PBEsol ΔSCF on r²SCAN+rVV10 geometries gives a surface Mo atom (bonded to H, O and 10 Mo, and to O of the adsorbate; 1.1 Å below the adsorbate-free surface's top heavy atom) beside reacted acetylacetone (enol) (split into C5H7O2 (on Mo) and H (on Mo)) on Mo(110)-(2×1) with 0.5 ML of O in threefold hollow sites (surface coverage 0.89 nm⁻²) (remark: its lab check passed, but had no case like this; other products may be lower) a core-level Mo 3d5/2 binding energy (from the Fermi level, calibrated to one measured line) of 228.22 eV and a core-level Mo 3d5/2 binding-energy shift (relative to the substrate's own line) of 0.32 eV.